the reaction CH3CCHC(CH)O* → CH3CCHC(C)O* + H* on Mo(321) by optB88-vdW//rev-vdW-DF2 (remark: not checked against measurements) -> reaction energy with each species adsorbed separately -0.68 eV
the gas-phase ligand exchange Si(CH3)3(N(CH3)2) + SiH2Cl2 → SiCl(CH3)3 + SiH2ClN(CH3)2 by ωB97X-D3(BJ) -> activation entropy at 298 K and 1 bar relative to the separated reactants on the singlet surface -219.6 J/(mol K), ΔZPE‡ (singlet, relative to separated reactants) 14.2 kJ/mol
zinc-blende GaN doped with 12.5% Mg on the cation sublattice and compensated by 4.17% vacancies on the N sublattice, stress-free, Ga$_{42}$Mg$_{6}$N$_{46}$ SQS supercell, one configuration by r2SCAN+rVV10 -> V per cation 23.29 Å³
quartz (O$_{2}$Si) (space group No. 154), Br substitutional on O, total magnetic moment 1 μB for q = 0 and 0 μB for q = -1 by HSE (remark: such barriers missed their lab check, and real ones can be far lower) -> classical electron-capture energy barrier from the crossing of the configuration-coordinate curves, initial charge 0 0.03 eV, Marcus-theory energy barrier to electron capture, initial charge 0 0.00 eV, hole capture barrier from Marcus theory (initial charge state -1) 1.34 eV
beryllium–iodine neutral-atom pair in isolation, lowest-energy state found, zero impact parameter, as a function of c.m. collision energy by scalar-relativistic Hartree-Fock (remark: not checked against measurements) -> r$_{min}$(E = 1 eV) 1.675 angstrom, r$_{min}$(E = 3 eV) 1.584 angstrom, r$_{min}$(E = 10 eV) 1.397 angstrom, r$_{min}$(E = 30 eV) 1.148 angstrom, r$_{min}$(E = 100 eV) 0.836 angstrom, r$_{min}$(E = 300 eV) 0.598 angstrom
Ta (space group No. 229), diffusion of interstitial Cl, exposed to HCl and H$_{2}$ at 1 bar each, extrapolated from infinite dilution, ignoring compound formation by r2SCAN + harmonic transition-state theory (remark: not checked against measurements) -> log₁₀ of the permeability Φ (atoms m⁻¹ s⁻¹) at 100 °C -30.8, log₁₀ of the permeability Φ (atoms m⁻¹ s⁻¹) at 400 °C -9.5, log₁₀ of the permeability Φ (atoms m⁻¹ s⁻¹) at 800 °C 0.4
amorphous Si$_{3}$N$_{4}$ with 4.3×10¹⁴ cm⁻² NH$_{2}$ and 4.3×10¹⁴ cm⁻² NH, reaction [C5HF6O2]* + Hf(NMe2)4 → NMe2* + [C5HF6O2]Hf(NMe2)3 (Hf(NMe2)4 = tetrakis(dimethylamido)hafnium) at a full inhibitor layer of hexafluoroacetylacetone (enol) (bound by Hhfac + NH2* → C5HO2F6* + NH3; 1.7 per nm²), 1.16 nm² periodic slab, gas held at 10 Pa by transition-state theory on optB88-vdW//r2SCAN+rVV10 (remark: not checked against measurements; its edge-sharing tetrahedra may be unusually reactive; one patch of a glass that a learned potential made; the slab has a lower form; with estimated vibrations) -> log₁₀ of the net reaction rate per surface site (s⁻¹) at 150 °C, side reactions ignored -20.7, log₁₀ of the net reaction rate per surface site (s⁻¹) at 250 °C, side reactions ignored -18.1, log₁₀ of the net reaction rate per surface site (s⁻¹) at 350 °C, side reactions ignored -16.2
SiMe2(NMe2)2 adsorbed on bare RuO2(110), coverage 0.85 per nm², reacted: split into SiC4H12N (on O) and C2H6N (on Ru), 1 Si-N bond opened by vdW-DF2 (remark: the same calculation in r2SCAN+rVV10 missed its lab check; other products may be lower) -> E$_{ads}$ for reactive adsorption from the gas phase (negative if exothermic) -2.92 eV
Si(100)-(2×1), with one OH and one H on each dimer, and every OH on the same side of the row, C atom (in CO2; bonded to 2 O, and to Si of the surface) of reacted CO2 (inserted into a surface Si-Si bond), coverage 0.85 per nm² by HSE06 ΔSCF on r2SCAN+rVV10 geometries (remark: not checked against measurements; other products may be lower; less sure, as electrons probably drifted into a level that the hole pulls down) -> C 1s core-level shift with respect to C bound to 2 O atoms in gaseous CO$_{2}$ -5.69 eV
La+Nb co-substituted HfO$_{2}$ with the tetragonal P42/nmc structure (cation-site fractions: 3.12% La, 3.12% Nb), stress-free, Hf$_{30}$LaNbO$_{64}$ SQS supercell, one configuration by r2SCAN+rVV10 (remark: the tetragonal cell is distorted, and is tetragonal only on average) -> V per cation 33.66 Å³
aqueous Si–Si hydrolysis of the silicon model cluster Si(SiH$_{3}$)$_{2}$F–SiH$_{3}$, neat H₂O, 3 added explicit H₂O, associative route other than the lowest-lying one located by ωB97M-V/C-PCM//B3LYP-D4 (remark: this method missed its lab check) -> maximum Gibbs energy rise from the reactants or any minimum to a later transition state at 25 °C 121.3 kJ/mol
the aqueous equilibrium [AsO2(OH)2]⁻ + H3PO4 ⇌ [As(HPO4)(OH)4]⁻, ligand, in any protonation state: phosphate by r2SCAN-D4/SMD//B3LYP-D4 with 12 explicit outer waters (remark: not checked against measurements, and ωB97M-V/SMD's mean absolute error on binding constants is 1.8 log units) -> log K$_{eq}$ at 25 °C -8.3
In-Ga-Zn oxide (amorphous, 4:2:3 metal atomic ratio), Zn atom (bonded to 5 O; to 4 O without the defect; 2.46 Å from the defect) at interstitial H (charge +1; as a hydroxyl; nearest metals Zn at 2.5 Å, Zn at 2.5 Å, In at 2.5 Å, Ga at 2.8 Å and Ga at 2.8 Å) by LAK on r2SCAN geometries (remark: such values missed their lab check; a learned potential made the glass) -> C_Q(⁶⁷Zn) -12.9 MHz
GaAs (F-43m) with Te on 3.12% of the As sites (6.9×10²⁰ cm⁻³), periodic array of neutral dopants, at the undoped r2SCAN lattice, no spin-orbit coupling by r²SCAN (remark: not checked against measurements) -> carrier group velocity at the Fermi surface divided by that of the pristine host band, corrected for the array's zone folding 1, spectral weight retained by the unfolded band at E$_{F}$ 98 %, proportion of the band's wavefunction weight on Te sites at E = E$_{F}$ 1.8 %, replaced-atom character of the undoped band at the Fermi surface 1.2 %
GaN (space group P63mc), basal 30° Shockley partial, Burgers vector 1/3⟨1-100⟩, line along ⟨11-20⟩, glide plane (0001), core structure: Ga core: glide set, with its core atoms paired along the line; N core: glide set, unreconstructed, dipole array with cores 15 Å apart by r²SCAN (remark: the same calculation in HSE06 missed its lab check; the cell has little or no gap, so it may not be converged; bands overlap or are partly filled) -> energy of the highest occupied state above the bulk valence band maximum, taken over both cores, for a bulk band gap of 2.37 eV 1.10 eV, lowest unoccupied level relative to the bulk VBM (over both cores, bulk band gap 2.37 eV) 1.09 eV
one HF molecule on free-standing monolayer h-BN with a six-atom hole (one ring) whose 6 rim atoms each carry one H, at the transition state for passing through by r2SCAN+rVV10 -> smallest separation between fluorine in the molecule and hydrogen in the sheet 1.92 angstrom, F-H bond length in the molecule 0.964 Å, pore expansion (mean in-plane displacement of the nearest atoms away from the guest) 0.14 angstrom, maximum displacement magnitude u$_{max}$ among sheet atoms 1.29 angstrom, strain energy of the sheet 0.51 eV, total magnetization 0.00 Bohr magnetons